When MoAs2 (C2/m, #12) (C2/m symmetry prior to optimization) is calculated with DFT-PBEsol (remark: without LO-TO splitting), the top optical phonon is 309 cm⁻¹.

We ran r2SCAN+SOC on AcSBr (P4/nmm, #129) and found that its volume is 32.1 Å³ per atom.